Simulation summary

Q: What does r2SCAN give for cleavage on the (110) plane of indium metal (I4/mmm, tetragonal) (body-centred tetragonal structure, cut between atomic planes 2.28 Å apart) (remark: in r2SCAN the structure is unstable, or nearly so, even before it's strained)?
A: The traction at a rigid opening displacement of 0.15 Å is 2.50 GPa, the traction at a rigid opening displacement of 0.3 Å is 3.93 GPa, the traction at a rigid opening displacement of 0.45 Å is 4.67 GPa, the traction at a rigid opening displacement of 0.6 Å is 4.82 GPa, the traction at a rigid opening displacement of 0.8 Å is 4.57 GPa and the traction at a rigid opening displacement of 1.05 Å is 4.02 GPa.

Q: What does r2SCAN give for cleavage on the (110) plane of lead monosulfide (Fm-3m, cubic) (lead and sulfur in the top layer of each fracture surface, split between planes spaced 2.11 Å apart)?
A: The traction at a rigid opening displacement of 1.05 Å is 6.36 GPa, the traction at a rigid opening displacement of 1.4 Å is 4.78 GPa, the traction at a rigid opening displacement of 1.9 Å is 2.85 GPa, the traction at a rigid opening displacement of 2.6 Å is 1.24 GPa and the traction at a rigid opening displacement of 3.6 Å is 0.35 GPa.

Q: What does r2SCAN give for cleavage on the (101) plane of moly disilicide (I4/mmm, tetragonal) (C11b crystal, decohesion between two silicon planes initially 0.98 Å apart)?
A: The traction at a rigid opening displacement of 0.15 Å is 20.8 GPa, the traction at a rigid opening displacement of 0.3 Å is 33.0 GPa, the traction at a rigid opening displacement of 0.45 Å is 38.4 GPa, the traction at a rigid opening displacement of 0.56 Å is 39.3 GPa, the traction at a rigid opening displacement of 0.6 Å is 39.2 GPa and the traction at a rigid opening displacement of 0.8 Å is 36.0 GPa.

Q: What does r2SCAN+rVV10 give for cleavage on the (10-10) plane of carbon (P63/mmc, hexagonal) (graphitic phase, cleaved through an atomic plane whose atoms are divided between the two surfaces) (remark: r2SCAN probably overstates the clean faces' magnetism; this cut was chosen for its relaxed work, and a flat one may break fewer bonds)?
A: The traction at a rigid opening displacement of 1.4 Å is 23.3 GPa, the traction at a rigid opening displacement of 1.9 Å is 7.51 GPa, the traction at a rigid opening displacement of 2.6 Å is 2.28 GPa and the traction at a rigid opening displacement of 3.6 Å is 0.71 GPa.

Task: estimate the r2SCAN result for cleavage on the (10-11) plane of aluminum(III) oxide (R-3c, rhombohedral) (α-Al2O3 structure type, two oxygen-terminated surfaces, bulk layer spacing 0.44 Å at the cut).
Answer: traction at a rigid opening displacement of 0.15 Å 32.0 GPa, traction at a rigid opening displacement of 0.3 Å 47.8 GPa, traction at a rigid opening displacement of 0.45 Å 53.5 GPa, traction at a rigid opening displacement of 0.51 Å 53.9 GPa, traction at a rigid opening displacement of 0.6 Å 53.2 GPa and traction at a rigid opening displacement of 0.8 Å 47.9 GPa

Task: estimate the r2SCAN result for cleavage through a sheet of interstitial H in the (10-10) plane of aluminium nitride (P63mc, hexagonal) (WZ phase, H coverage of the plane 3.24 nm⁻² = 1 per 2 primitive surface cells, cell charge q = 0, interlayer distance at the cut 1.79 Å, both surfaces Al–N terminated).
Answer: traction at a rigid opening displacement of 0.25 Å 35.7 GPa, traction at a rigid opening displacement of 0.45 Å 41.4 GPa, traction at a rigid opening displacement of 0.65 Å 39.0 GPa, traction at a rigid opening displacement of 0.9 Å 31.9 GPa, traction at a rigid opening displacement of 1.4 Å 17.2 GPa and traction at a rigid opening displacement of 2.2 Å 5.25 GPa

Task: estimate the r2SCAN result for cleavage on the (111) plane of ruthenium monoaluminide (Pm-3m, cubic) (cleaved between atomic layers 0.86 Å apart, one surface Ru-terminated and the other Al-terminated) (remark: r2SCAN probably overstates the clean faces' magnetism).
Answer: traction at a rigid opening displacement of 1.05 Å 31.3 GPa, traction at a rigid opening displacement of 1.4 Å 23.8 GPa, traction at a rigid opening displacement of 1.9 Å 15.1 GPa, traction at a rigid opening displacement of 2.6 Å 7.21 GPa and traction at a rigid opening displacement of 3.6 Å 2.01 GPa

Q: What does r2SCAN give for cleavage on the (010) plane of NiSi (Pnma) (MnP-type structure, axes b < a < c, cut between atomic planes 1.67 Å apart, with Ni and Si outermost on both sides)?
A: The traction at a rigid opening displacement of 1.4 Å is 15.9 GPa, the traction at a rigid opening displacement of 1.9 Å is 7.17 GPa, the traction at a rigid opening displacement of 2.6 Å is 2.83 GPa and the traction at a rigid opening displacement of 3.6 Å is 0.62 GPa.